DFT results

crystal  symmetry  case  method  result
ScTiNO2  I212121  -  r2SCAN meta-GGA  V/N 10.7 Å³/atom
K$_4$Rb$_4$S$_3$Se  No. 6  -  HSE06 hybrid DFT  mass density 2.758 g/cc; mean nearest-neighbour distance 3.243 angstrom; lattice parameter a 8.375 angstrom; unit cell dimension b 5.044 angstrom; lattice constant c 9.598 angstrom; conventional unit-cell parameter β 90.36 degrees
Cd$_3$HgTe$_4$  No. 160  uniaxial strain ε = +0.75% along [1-100]  PET-OMat-S (machine-learned potential)  elastic strain energy 0.232 meV/atom; axial stress under uniaxial loading (tensile positive) 0.273 GPa
Li4AgCl5  R3m  -  r2SCAN meta-GGA  calculated E$_g$^dir 3.204 eV